{"formula": "YInO2", "sg": "P63/mmc", "xc": "PBE", "mass density [g/cm^3]": 5.80, "ΔE vs. competing phases [meV per atom]": 249, "cohesive energy per atom [eV per atom]": 5.50}
{"formula": "CsCl-type rubidium fluoride", "xc": "r²SCAN", "mass density [g/cm^3]": 4.51, "ΔE vs. competing phases [meV per atom]": 52, "cohesive energy per atom [eV per atom]": 3.63, "experiment": "RbF (Fm-3m): cohesive energy = 717 kJ/mol (heats of formation); RbF (NaCl structure, Fm-3m): density = 3.844 g/cm³ (298 K, X-ray density, X-ray diffraction)"}